Computed values

Crystal & Space group & System & Method & Remark & Result \\
\hline
cubic iridium (Ir) & Fm$\bar{3}$m & [1$\bar{1}$2] step on the (110) surface, unreconstructed, one layer high, from the vicinal (13 11 -1) surface with terraces 13.3 Å wide & RPBE on rescaled PBEsol geometries & the same calculation in r2SCAN+rVV10 missed its lab check; not converged with the slab's thickness or the k-mesh & step energy per repeat unit along the edge 176 meV; ledge energy per unit length 36.9 meV/Å \\
rutile tin dioxide & - & Y on the Sn site (Y$_{\mathrm{Sn}}$), charge 0, spin 1/2, about Cs symmetry, nucleus: Sn with 6 O at 2.06 to 2.08 Å, 4.74 Å from the atom with the most spin, mean of 2 alike & hybrid DFT (HSE06) & the isotropic part lacks core polarization & smallest-magnitude principal value of the ¹¹⁹Sn hyperfine tensor 17.3 MHz; principal ¹¹⁹Sn hyperfine coupling constant of intermediate magnitude 20.1 MHz; largest-magnitude principal value of the ¹¹⁹Sn hyperfine tensor 20.2 MHz \\
NH$_{2}$NH on EtCp-precovered Ru(10$\bar{1}$5) (1.8 EtCp/nm²) & - & 1.69 nm² cell & rev-vdW-DF2 & this method missed its lab check on clean surfaces; the clean surface was searched harder than the layer; the clean surface's cell may differ in width & adsorption energy relative to that on the clean surface (positive = destabilized) 0.20 eV \\
amorphous In-Zn oxide (In:Zn = 1:5) & - & O atom (neighbours Zn at 1.97 Å (which has 4 O), Zn at 1.98 Å (5 O), Zn at 2.07 Å (4 O), In at 2.16 Å (5 O); 2.86 Å from the defect) at an O vacancy (charge +2; the missing O was bonded to 2 In and 2 Zn; nearest metals In at 1.8 Å, Zn at 2.2 Å, Zn at 2.5 Å, In at 2.9 Å and Zn at 3.2 Å), 1 eV broadening, energy scale calibrated to ZnO's measured peak & r2SCAN with half a core hole & such values missed their lab check; a learned potential made the glass & O K-edge XAS peak position (5th of 5 peaks) 544.6 eV \\
pristine W(110) & - & ordered monolayer of the carboxylic acid C12H25NO2 (R-COOH → RCOO* + ½ H2, R = 11-aminoundecyl), 4.04 molecules per nm², 2 per cell & BEEF-vdW on rev-vdW-DF2 geometries & not checked against measurements & Φ$_{bare}$ 5.07 eV \\
cubic InAl$_{3}$As$_{4}$ & P$\bar{4}$3m & Pd on the Al site (Pd$_{\mathrm{Al}}$), an ordered alloy, with the pure elements as reservoirs & rev-vdW-DF2 with HSE06 band edges & not checked against measurements & defect formation energy with E$_{F}$ halfway between the VBM and CBM 2.25 eV; favored charge state for the Fermi level at the gap center -1 e \\
pristine Ta(110) & - & Ti atom (in Cl2Ti; bonded to 2 Cl, and to 3 Ta of the surface) of the adsorbed product of the step TiCl3* → TiCl2* + Cl* (earlier: TiCl4 dissociates at its bond to Cl), coverage 0.81 per nm² & RPBE ΔSCF on r2SCAN+rVV10 geometries & not checked against measurements; may be in another magnetic state; the product may have lower forms; less sure for a transition metal in a compound & XPS chemical shift of Ti 2p3/2 vs. Ti bonded to 4 Cl in TiCl$_{4}$(g) (adsorbate-free surface work function added) -6.58 eV \\
amorphous GaZnO_x (Ga/Zn = 2/1) & - & Ga atom (neighbours O at 1.82, 1.86, 1.90 and 1.94 Å; nearest metal Ga at 3.13 Å; 3.87 Å from the defect) at an O vacancy holding one H (charge 0; as H on metal; the missing O was bonded to 2 Ga and 2 Zn; nearest metals Ga at 1.8 Å, Ga at 2.0 Å, Zn at 2.1 Å, Zn at 2.7 Å and Zn at 2.8 Å) & HSE06 on r2SCAN geometries & not checked against measurements; a learned potential made the glass; this method's Ga and In couplings were 30 to 70% too small in two measured radicals; the isotropic part lacks core polarization; this form is never the stable one in HSE06 & ⁶⁹Ga isotropic hyperfine coupling constant 194 MHz; smallest-magnitude principal value of the ⁶⁹Ga hyperfine tensor 189 MHz; principal value of A(⁶⁹Ga) with the second-largest magnitude 190 MHz; ⁶⁹Ga hyperfine principal value (largest in magnitude) 202 MHz \\